Calculated properties

1. clean RuAl(110) slab, surface Ru atom (bonded to H, 6 Al and 4 Ru; 0.1 Å above the adsorbate-free surface's top heavy atom) beside reacted SiH2(NMe2)2 (split into C4H12N2Si (on Al and Ru) and 2 × H (on Ru)), θ = 1.00 nm⁻²: r²SCAN ΔSCF on r²SCAN+rVV10 geometries (remark: its lab check passed, but had no case like this; other products may be lower) core-level Ru 3d5/2 binding-energy shift (relative to the substrate's own line) -0.07 eV, initial-state part of the Ru 3d5/2 shift (relative to the substrate's own line) 0.06 eV, final-state (screening) part of the Ru 3d5/2 shift (relative to the substrate's own line) -0.13 eV